| compound | symmetry | case | functional | result |
|---|---|---|---|---|
| Mg11InSe4S8 | P1, No. 1 | spin-restricted | r²SCANh | mass density 2.73 g/cc |
| CsLuO2 | I-42d, No. 122 | - | r²SCAN | average volume per atom 23 Å3/atom |
| BeCN2 | Pna2_1, No. 33 | - | r²SCAN | mass density 3.32 g/cc; decomposition energy ΔEd (compound minus competing phases) 127 meV/atom; E_coh 5.72 eV atom⁻¹ |
| IrPbSnGe | P2_1/c, No. 14 | - | r²SCAN | heat of formation -0.1 eV atom⁻¹ |